DFT results

Within DFT-r2SCAN, Ca9In4H in I4/m, no. 87 is found to have a ρ × λ (worst axis) of 46.4 ×10⁻¹⁶ Ω m².
Within r2SCAN+rVV10 shifted to the HSE06 gap, (UO2)2(C2O4)(OH)2·2H2O in P-1 is found to have a photon energy hν at the 1 per micron onset of direct absorption of 4.45 eV, a calculated absorption onset energy minus bandgap of 0.20 eV, a photon energy hν at the 10 per micron onset of direct absorption of 4.59 eV, a 589 nm absorption coefficient due to k-conserving transitions of 0.00 per μm and an ideal PCE at 0.5 μm absorber thickness (direct transitions only) of 0.0 %.
Ni19Ge12 in C2 was studied in DFT-r2SCAN (remark: metallic, and in good metals electrons carry most of the heat), where its ratio of bulk modulus to shear modulus equals 2.79, its longitudinal sound velocity v_L equals 5.43 km s⁻¹, its transverse wave speed c_T equals 2.68 km s⁻¹, its average sound speed v_avg equals 3.00 km s⁻¹, its θ_D equals 387 K and its glass limit of κ_lat equals 1.1 W/(m K).
Within DFT-r2SCAN, NbPd5As in P4/mmm is found to have a d_NN(Pd–As) of 2.54 Å, a d_NN(Nb–Pd) of 2.79 Å and a distance between nearest palladium atoms of 2.79 Å.
La2Pt4CuZn3 in P-4m2, no. 115 was studied in DFT-r2SCAN, where its average Bader volume of La equals 21.0 Å³, its average Bader volume of Pt equals 23.4 Å³, its average Bader volume of Cu equals 14.0 Å³ and its average Bader volume of Zn equals 13.1 Å³.
Ru(CO)6(BF4)2 in I4/m, no. 87 was studied in r2SCAN+rVV10, where its average QTAIM charge of Ru equals 1.17 e, its average QTAIM charge of B equals 2.52 e, its average QTAIM charge of C equals 1.22 e, its average QTAIM charge of O equals -1.10 e and its average QTAIM charge of F equals -0.86 e.
Within DFT-r2SCAN, Sr2Ir2O7 in Fd-3m, no. 227 is found to have a d_NN(Ir–O) of 1.97 Å and a d_NN(Sr–O) of 2.26 Å.
FeNi4Ir in Cmmm was studied in DFT-r2SCAN, where its average Bader volume of Fe equals 9.5 Å³, its average Bader volume of Ni equals 10.7 Å³ and its average Bader volume of Ir equals 16.6 Å³.